compound & space group & case & functional & average distance from Sc to its 10 nearest neighbors [Å] \\
\hline
orthorhombic LaZrScSi & Amm2 & 1 + 1 superlattice & r2SCAN & 3.124 \\